{"compound": "Na2MgC2O6", "space_group": "R-3m", "method": "DFT-r2SCAN", "electron effective mass m* [m₀]": 0.88}
{"compound": "NaRa2O6I", "space_group": "Fm-3m", "method": "DFT-PBEsol", "electron effective mass m* [m₀]": 0.43}
{"compound": "tetragonal AgHgAsO4", "space_group": "I-4, No. 82", "method": "DFT-r2SCAN", "electron effective mass m* [m₀]": 0.39}
{"compound": "tetragonal K5AuO2Te", "space_group": "P4/mmm, No. 123", "method": "mBJ", "electron effective mass m* [m₀]": 1.13}
{"compound": "trigonal Ge2NiF6", "space_group": "P-3, No. 147", "method": "r2SCAN+rVV10", "electron effective mass m* [m₀]": 2.46}
{"compound": "GaAl4As5", "space_group": "R3m", "method": "GAM", "electron effective mass m* [m₀]": 0.08}
{"compound": "monoclinic Ca2Nb2O7", "space_group": "C2/m, No. 12", "method": "vdW-DF-cx", "electron effective mass m* [m₀]": 2.21}
{"compound": "cubic Al4SbBi3", "space_group": "P-43m, No. 215", "method": "rSCAN", "electron effective mass m* [m₀]": 0.03}
{"compound": "cubic BaGeF6", "space_group": "Fm-3m, No. 225", "method": "DFT-PBEsol", "electron effective mass m* [m₀]": 0.67}
{"compound": "MgHg2Zn2Se5", "space_group": "I-4m2", "method": "mBEEF", "electron effective mass m* [m₀]": 0.10}
{"compound": "monoclinic Sc2Br4ICl", "space_group": "Cm, No. 8", "method": "r2SCAN+D3(BJ)", "electron effective mass m* [m₀]": 1.44}
{"compound": "rhombohedral RbSbTe2", "space_group": "R-3m, No. 166", "method": "HLE17", "electron effective mass m* [m₀]": 0.20}